Computed values

amorphous In-Ga-O with In:Ga = 1:2, O atom (bonded to 3 In and 1 Ga; 2.60 Å from the defect) at an O vacancy holding one H (charge -1; as H on metal; the missing O was bonded to 1 In and 2 Ga; nearest metals Ga at 1.8 Å, In at 2.1 Å, Ga at 2.4 Å, In at 3.0 Å and Ga at 3.6 Å); r2SCAN (remark: not checked against measurements; a learned potential made the glass; it may ionize in a larger cell; metals trap two of the electrons, and in HSE06 such forms are almost never as stable as charge +1; without the cell's charged background, about 0.2 eV higher per unit of positive charge; with the core hole its sign may differ); initial-state O 1s binding-energy shift (relative to its element's mean in the defect-free film): -0.07 eV; initial-state O 1s binding-energy shift (relative to the same atom without the defect): -0.10 eV
amorphous indium gallium zinc oxide with an atomic ratio of In:Ga:Zn = 2:3:1, O atom (bonded to 1 In and 2 Ga; 2.82 Å from the defect) at an O vacancy with one H 4.2 Å away (charge -1; as H on metal; the missing O was bonded to 2 In and 2 Ga; the metals nearest to the vacant site are In at 1.6 Å, Zn at 1.8 Å, Ga at 1.9 Å, Ga at 3.1 Å and Ga at 3.6 Å); r2SCAN (remark: not checked against measurements; a learned potential made the glass; it may ionize in a larger cell; metals trap two of the electrons, and in HSE06 such forms are almost never as stable as charge +1; without the cell's charged background, about 0.2 eV higher per unit of positive charge; with the core hole its sign may differ); initial-state O 1s binding-energy shift (relative to its element's mean in the defect-free film): 0.08 eV; initial-state O 1s binding-energy shift (relative to the same atom without the defect): -0.29 eV
amorphous indium gallium zinc oxide with an atomic ratio of In:Ga:Zn = 10:1:1, O atom (bonded to 3 In and 1 Ga; to 2 In and 1 Ga without the defect; 2.43 Å from the defect) at interstitial H (charge -1; as H on metal; nearest metals Zn at 1.9 Å, Ga at 2.0 Å, In at 2.1 Å, In at 3.1 Å and In at 3.1 Å); r2SCAN (remark: not checked against measurements; a learned potential made the glass; usually not the lowest form at this charge; without the cell's charged background, about 0.2 eV higher per unit of positive charge; with the core hole its sign may differ); initial-state O 1s binding-energy shift (relative to its element's mean in the defect-free film): 0.14 eV; initial-state O 1s binding-energy shift (relative to the same atom without the defect): 0.12 eV
amorphous In-Ga-O with In:Ga = 1:5, O atom (bonded to 1 In and 2 Ga; 2.77 Å from the defect) at an O vacancy holding one H (charge -1; as H on metal; the missing O was bonded to 3 Ga; nearest metals Ga at 1.8 Å, Ga at 1.8 Å, Ga at 2.6 Å, Ga at 3.4 Å and Ga at 3.5 Å); r2SCAN (remark: not checked against measurements; a learned potential made the glass; metals trap two of the electrons, and in HSE06 such forms are almost never as stable as charge +1; includes a lasting rearrangement of the glass; without the cell's charged background, about 0.2 eV higher per unit of positive charge; with the core hole its sign may differ); initial-state O 1s binding-energy shift (relative to its element's mean in the defect-free film): 0.20 eV; initial-state O 1s binding-energy shift (relative to the same atom without the defect): 0.04 eV
amorphous Ga-Zn-O with Ga:Zn = 5:1, O atom (neighbours Ga at 1.84 Å (which has 4 O), Ga at 1.86 Å (4 O), Zn at 1.99 Å (4 O)), quenched structure 4, no defects; r2SCAN (remark: not checked against measurements; a learned potential made the glass); initial-state O 1s binding-energy shift (relative to its element's mean in the defect-free film): 0.22 eV
amorphous indium gallium zinc oxide with an atomic ratio of In:Ga:Zn = 4:1:1, O atom (bonded to 3 In; 3.78 Å from the defect) at interstitial H (charge -1; as H on metal; nearest metals Ga at 1.6 Å, In at 2.8 Å, In at 3.1 Å, In at 3.3 Å and Ga at 3.3 Å); r2SCAN (remark: not checked against measurements; a learned potential made the glass; usually not the lowest form at this charge; without the cell's charged background, about 0.2 eV higher per unit of positive charge; with the core hole its sign may differ); initial-state O 1s binding-energy shift (relative to its element's mean in the defect-free film): -0.66 eV; initial-state O 1s binding-energy shift (relative to the same atom without the defect): -0.09 eV
amorphous In-Zn-O with In:Zn = 2:1, O atom (bonded to 2 In and 3 Zn; 3.08 Å from the defect) at an O vacancy with one H 4.4 Å away (charge -1; as H on metal; the missing O was bonded to 2 In and 2 Zn; the metals nearest to the vacant site are In at 1.8 Å, In at 2.0 Å, Zn at 2.2 Å, Zn at 3.2 Å and In at 3.5 Å); r2SCAN (remark: not checked against measurements; a learned potential made the glass; the structure isn't a minimum in HSE06; it may ionize in a larger cell; metals trap two of the electrons, and in HSE06 such forms are almost never as stable as charge +1; without the cell's charged background, about 0.2 eV higher per unit of positive charge; with the core hole its sign may differ); initial-state O 1s binding-energy shift (relative to its element's mean in the defect-free film): -0.07 eV; initial-state O 1s binding-energy shift (relative to the same atom without the defect): 0.04 eV
amorphous indium gallium zinc oxide with an atomic ratio of In:Ga:Zn = 1:1:2, O atom (bonded to 3 In and 1 Zn; 3.12 Å from the defect) at an O vacancy holding two H (charge +2; as one H on metal and a hydroxyl; the missing O was bonded to 1 Ga and 2 Zn; nearest metals Ga at 1.9 Å, Zn at 2.0 Å, Zn at 2.5 Å, Ga at 3.3 Å and Zn at 3.4 Å); r2SCAN (remark: not checked against measurements; a learned potential made the glass; without the cell's charged background, about 0.2 eV higher per unit of positive charge; with the core hole its sign may differ); initial-state O 1s binding-energy shift (relative to its element's mean in the defect-free film): 0.40 eV; initial-state O 1s binding-energy shift (relative to the same atom without the defect): 0.31 eV
amorphous In-Ga-Zn oxide (In:Ga:Zn = 3:1:2), O atom (neighbours Zn at 1.86 Å (which has 4 O), Zn at 1.95 Å (4 O), Zn at 1.99 Å (4 O), In at 2.45 Å (4 O); 3.61 Å from the defect) at an O vacancy with one H 2.1 Å away (charge -1; as H on metal; the missing O was bonded to 3 In; the metals nearest to the vacant site are In at 1.8 Å, In at 2.1 Å, In at 2.5 Å, In at 3.7 Å and In at 3.7 Å); r2SCAN (remark: not checked against measurements; a learned potential made the glass; the structure isn't a minimum in HSE06; it may ionize in a larger cell; metals trap two of the electrons, and in HSE06 such forms are almost never as stable as charge +1; without the cell's charged background, about 0.2 eV higher per unit of positive charge; with the core hole its sign may differ); initial-state O 1s binding-energy shift (relative to its element's mean in the defect-free film): -0.09 eV; initial-state O 1s binding-energy shift (relative to the same atom without the defect): -0.44 eV
amorphous In-Ga-Zn oxide (In:Ga:Zn = 1:2:1), O atom (bonded to 2 In and 1 Ga; 2.58 Å from the defect) at interstitial H (charge -1; as H on metal; nearest metals Ga at 1.6 Å, Ga at 1.8 Å, Ga at 2.8 Å, In at 3.0 Å and Ga at 3.2 Å); r2SCAN (remark: not checked against measurements; a learned potential made the glass; usually not the lowest form at this charge; without the cell's charged background, about 0.2 eV higher per unit of positive charge; with the core hole its sign may differ); initial-state O 1s binding-energy shift (relative to its element's mean in the defect-free film): -0.61 eV; initial-state O 1s binding-energy shift (relative to the same atom without the defect): -0.39 eV
amorphous Ga-Zn-O with Ga:Zn = 1:1, O atom (bonded to 2 Ga and 1 Zn; 3.19 Å from the defect) at interstitial H (charge +1; as a hydroxyl; nearest metals Ga at 2.4 Å, Ga at 2.5 Å, Ga at 2.6 Å, Zn at 2.9 Å and Zn at 3.1 Å); r2SCAN (remark: not checked against measurements; a learned potential made the glass; includes a lasting rearrangement of the glass; without the cell's charged background, about 0.2 eV higher per unit of positive charge; with the core hole its sign may differ); initial-state O 1s binding-energy shift (relative to its element's mean in the defect-free film): 0.12 eV; initial-state O 1s binding-energy shift (relative to the same atom without the defect): -0.05 eV
amorphous In-Zn-O with In:Zn = 1:2, O atom (bonded to 1 In and 3 Zn; 3.81 Å from the defect) at interstitial H (charge +1; as a hydroxyl; nearest metals Zn at 2.3 Å, Zn at 2.4 Å, Zn at 2.5 Å, In at 2.6 Å and Zn at 2.7 Å); r2SCAN (remark: not checked against measurements; a learned potential made the glass; includes a lasting rearrangement of the glass; without the cell's charged background, about 0.2 eV higher per unit of positive charge; with the core hole its sign may differ); initial-state O 1s binding-energy shift (relative to its element's mean in the defect-free film): -0.04 eV; initial-state O 1s binding-energy shift (relative to the same atom without the defect): 0.04 eV
amorphous indium gallium zinc oxide with an atomic ratio of In:Ga:Zn = 1:4:1, O atom (bonded to 2 In and 2 Ga; 3.28 Å from the defect) at interstitial H (charge -1; as H on metal; nearest metals Ga at 1.6 Å, Zn at 2.7 Å, Ga at 3.1 Å, Ga at 3.2 Å and Zn at 3.3 Å); r2SCAN (remark: not checked against measurements; a learned potential made the glass; usually not the lowest form at this charge; without the cell's charged background, about 0.2 eV higher per unit of positive charge; with the core hole its sign may differ); initial-state O 1s binding-energy shift (relative to its element's mean in the defect-free film): 0.24 eV; initial-state O 1s binding-energy shift (relative to the same atom without the defect): -0.02 eV
amorphous In-Zn-O with In:Zn = 1:5, O atom (bonded to 4 Zn; 3.27 Å from the defect) at interstitial H (charge -1; as a hydroxyl; nearest metals Zn at 2.4 Å, Zn at 2.5 Å, Zn at 2.7 Å, Zn at 2.8 Å and In at 2.8 Å); r2SCAN (remark: not checked against measurements; a learned potential made the glass; it may ionize in a larger cell; metals trap two of the electrons, and in HSE06 such forms are almost never as stable as charge +1; includes a lasting rearrangement of the glass; without the cell's charged background, about 0.2 eV higher per unit of positive charge; with the core hole its sign may differ); initial-state O 1s binding-energy shift (relative to its element's mean in the defect-free film): 0.69 eV; initial-state O 1s binding-energy shift (relative to the same atom without the defect): 0.15 eV
amorphous Ga-Zn oxide (Ga:Zn = 1:5), O atom (bonded to 4 Zn; 3.58 Å from the defect) at an O vacancy (charge 0; the missing O was bonded to 5 Zn; nearest metals Zn at 1.9 Å, Zn at 2.0 Å, Zn at 2.1 Å, Zn at 2.4 Å and Zn at 2.6 Å); r2SCAN (remark: not checked against measurements; a learned potential made the glass; with the core hole its sign may differ); initial-state O 1s binding-energy shift (relative to its element's mean in the defect-free film): -0.13 eV; initial-state O 1s binding-energy shift (relative to the same atom without the defect): -0.04 eV
amorphous indium gallium zinc oxide with an atomic ratio of In:Ga:Zn = 3:2:1, O atom (bonded to 2 In and 1 Zn; to 2 In and 2 Zn without the defect; 2.52 Å from the defect) at interstitial H (charge -1; as H on metal; nearest metals Zn at 1.8 Å, In at 1.8 Å, In at 2.7 Å, Zn at 3.3 Å and Zn at 3.3 Å); r2SCAN (remark: not checked against measurements; a learned potential made the glass; usually not the lowest form at this charge; without the cell's charged background, about 0.2 eV higher per unit of positive charge; with the core hole its sign may differ); initial-state O 1s binding-energy shift (relative to its element's mean in the defect-free film): -0.55 eV; initial-state O 1s binding-energy shift (relative to the same atom without the defect): -0.32 eV